First-principles data

With r²SCAN+rVV10, we obtain for a free-standing (100) film of 6 cation layers cut from antipolar orthorhombic (Pbca) ZrO2 (indexed on a 10.1 × 5.3 × 5.1 Å cell, with 1 × (O replaced by 2 Cl) on each face per 27 Å² cell) (remark: not checked against measurements) a mean metal–ligand bond distance ⟨d⟩ in metal layer 1 numbered from the surface and averaged over the two faces of 2.219 Å, a mean metal–ligand bond distance ⟨d⟩ in metal layer 2 numbered from the surface and averaged over the two faces of 2.151 Å and a mean metal–ligand bond distance ⟨d⟩ in metal layer 3 numbered from the surface and averaged over the two faces of 2.150 Å.
With r²SCAN+rVV10, we obtain for a free-standing (011) film of 8 cation layers cut from monoclinic (P21/c) HfO2 (with 1 × (O replaced by 2 F) on each face per 37 Å² cell) (remark: not checked against measurements) a mean metal–ligand bond distance ⟨d⟩ in metal layer 1 numbered from the surface and averaged over the two faces of 2.072 Å, a mean metal–ligand bond distance ⟨d⟩ in metal layer 2 numbered from the surface and averaged over the two faces of 2.121 Å, a mean metal–ligand bond distance ⟨d⟩ in metal layer 3 numbered from the surface and averaged over the two faces of 2.122 Å and a mean metal–ligand bond distance ⟨d⟩ in metal layer 4 numbered from the surface and averaged over the two faces of 2.123 Å.
Calculations on a freestanding Hf0.5Zr0.5O2 membrane with (111) faces and 5 cation layers, derived from the polar oIII polymorph (Pca2_1) (polar axis c, Hf and Zr in alternate planes, with 1 × (OH⁻ added on the positive face and H⁺ added on the negative face) per 45 Å² cell) with r²SCAN+rVV10 (remark: not checked against measurements) yield a mean bond length in cation plane 1 from the P+ surface of 2.140 Å, a mean bond length in cation plane 2 from the P+ surface of 2.139 Å, a mean bond length in cation plane 3 from the P+ surface of 2.140 Å, a mean bond length in cation plane 4 from the P+ surface of 2.139 Å and a mean bond length in cation plane 5 from the P+ surface of 2.119 Å.
Calculations on a free-standing TiO2(101) thin film (rutile, P42/mnm, 6 cation layers) (2×1 cell, with 2 × (O replaced by 2 F) on each face per 50 Å² cell) with r²SCAN+rVV10 (remark: not checked against measurements) yield a mean metal–ligand bond distance ⟨d⟩ in metal layer 1 numbered from the surface and averaged over the two faces of 1.878 Å, a mean metal–ligand bond distance ⟨d⟩ in metal layer 2 numbered from the surface and averaged over the two faces of 1.944 Å and a mean metal–ligand bond distance ⟨d⟩ in metal layer 3 numbered from the surface and averaged over the two faces of 1.953 Å.